Calculated properties

Crystal	Symmetry	Case	Method	Remark	E_vac − E_CBM [eV]	experimental value
SnGeS2	Pmc21	sheet, 1 layer	HSE06@PBE	doubtful	2.91	-
CdI2-type hafnium diselenide	-	ultrathin sheet, 2 layers	r2SCAN+rVV10	-	5.06	-
o-hafnium dioxide	Pca2₁	(100) slab, 7.8 Å film	DFT (PBEsol)	-	3.16	HfO2 (phase not stated): electron affinity = 2.7 eV
InAlCTe	R3m	(112̄0) slab, 7.1 Å film	DFT (PBE)	-	4.15	-
cotunnite-type barium hydride	-	(010) slab, 10.3 Å film	r2SCAN meta-GGA	-	0.71	-
ordered Mg₀.₅Zn₀.₅F₂	P4̄2₁m	(100) slab, 9.5 Å film	DFT (PBEsol)	-	3.87	-
InGaAlAs₃	P3m1	(112̄0) slab, 4.1 Å film	DFT-LDA	-	3.92	-
InAl2As3	P3m1	(11-20) surface, 4.1 Å film	DFT (PBEsol)	-	3.74	-